DFT results

hydroxylated monoclinic (-111) HfO2 with surface densities of 2.3 × 10¹⁴ cm⁻² terminal OH, 2.3 × 10¹⁴ cm⁻² bridging OH and 2.3 × 10¹⁴ cm⁻² H2O, surface Hf atom (bonded to 6 O, and to N of the adsorbate; 1.9 Å below the adsorbate-free surface's top heavy atom) beside the adsorbed product of the step O-H* + SiH2(NEt2)2 → O-SiH2(NEt2)* + HNEt2, areal coverage of 0.76 per square nanometer by PBEsol ΔSCF on r2SCAN+rVV10 geometries (remark: its lab check passed, but had no case like this; its calibration, in a metal, may not carry over; the product may have lower forms; less sure for a transition metal in a compound) => core-level Hf 4f7/2 binding energy (from the vacuum level of the adsorbate-free surface, calibrated to one measured line) 20.82 eV